{"compound": "a-InGaZnO₄ (low density, 5.24 g/cc)", "system": "O atom (bonded to 3 In and 1 Zn; 2.65 Å from the defect) at an O vacancy holding one H (charge +1; as H on metal; the missing O was bonded to 2 In and 2 Zn; nearest metals In at 2.2 Å, Zn at 2.3 Å, Zn at 3.2 Å, In at 3.3 Å and Ga at 3.5 Å)", "method": "DFT (r2SCAN)", "remark": "such values missed their lab check; a learned potential made the glass; includes a lasting rearrangement of the glass; the sign means little, as η is near 1", "nuclear quadrupole coupling constant C_Q of ¹⁷O [MHz]": 1.84, "quadrupolar asymmetry parameter ηQ": 0.93}
{"compound": "amorphous In-Ga-Zn oxide (In:Ga:Zn = 4:2:3)", "system": "O atom (neighbours Zn at 1.94 Å (which has 4 O), Ga at 2.06 Å (5 O), Zn at 2.12 Å (5 O), In at 2.30 Å (5 O); 3.25 Å from the defect) at an O vacancy (charge 0; the missing O was bonded to 3 In and 1 Zn; nearest metals In at 1.8 Å, Zn at 1.8 Å, In at 2.5 Å, In at 3.1 Å and Zn at 3.6 Å)", "method": "DFT (r2SCAN)", "remark": "such values missed their lab check; a learned potential made the glass", "nuclear quadrupole coupling constant C_Q of ¹⁷O [MHz]": -2.29, "quadrupolar asymmetry parameter ηQ": 0.38}
{"compound": "a-InGaZnO (In:Ga:Zn = 5:1:3)", "system": "O atom (of a hydroxyl; neighbours Ga at 1.95 Å (which has 4 O), Zn at 1.96 Å (4 O), In at 2.43 Å (5 O); H at 1.082 Å; 1.08 Å from the defect) at interstitial H (charge -1; as a hydroxyl; nearest metals Zn at 2.4 Å, Ga at 2.5 Å, In at 2.6 Å, In at 2.7 Å and In at 2.8 Å)", "method": "DFT (r2SCAN)", "remark": "such values missed their lab check; a learned potential made the glass; metals trap two of the electrons, and in HSE06 such forms are almost never as stable as charge +1; the sign means little, as η is near 1", "nuclear quadrupole coupling constant C_Q of ¹⁷O [MHz]": 1.80, "quadrupolar asymmetry parameter ηQ": 0.66}